When an O vacancy with added F near the interface of HfO₂/SiO₂ on Si(001) (model 2) (0.0 Å into the Si from interface 1, the upper (001) face of Si against SiO2) is calculated with DFT-r2SCAN (remark: one site in one model; shallow levels aren't counted), the stable charge state q for E_F = E_V (Si) is 1 e and the most stable charge state for a Fermi level at the Si conduction-band edge is -1 e.